Computed values

Calculations on Bi8Te3SeS2 [Pm] with GFN1-xTB (tight binding) (remark: doubtful: it relaxed to a cell whose proportions differ from the given one's by over 8%) yield an energy of mixing from Bi4Se2S and Bi4Te2S in the R-3m structure of 2.607 meV/atom.

Calculations on Bi$_{8}$TeSe$_{3}$S$_{2}$ [Pm] with r2SCAN+D3(BJ) yield an energy of mixing from Bi4Se2S and Bi4Te2S in the R-3m structure of 1.757 meV/atom.